Simulation summary

r2SCAN run on HfZrC (50% Hf) (Fm-3m), random mixed crystal finished: mixing energy = 3.2 meV/atom, interaction parameter = 0.025 eV per shared site, density = 9.54 g/cm³, volume above Vegard's law = 0.0 %
HSE06 run on sulvanite-type Cu3VTe4(111) slab, terminated by V over 4 Te, from the bulk band edges finished: ionization potential = 4.3 eV
r²SCAN with HSE06 band edges run on Cu2CdSiSeS3 (Cm), indium-on-cadmium substitution (In_Cd) finished: transition level above valence band (+1/0) = 1.65 eV, transition level below conduction band (+1/0) = 0.44 eV, transition level above valence band (0/-1) = 1.85 eV, transition level below conduction band (0/-1) = 0.24 eV
r2SCAN run on La2Ir3PtAl4 (P-4m2), (001) surface, ending in Al over IrPt and, on the other side, ending in La over Ir finished: mean surface energy = 1.43 J/m², mean tensile surface stress averaged over directions = 2.0 N/m